Within HSE06 hybrid DFT, a normal Si–O bond near the interface of SiO2 on Si0.75Ge0.25(001) with its lattice strained to that of Si (0.8 Å into the amorphous SiO2 from interface 1, total charge 0, reaction: Si-O + HF → Si-F + H-O) (remark: one path at one site in one model; not checked against measurements) is found to have an Ea (forward) of 1.69 eV, a backward barrier of 0.37 eV and a reaction energy, ΔE of 1.33 eV.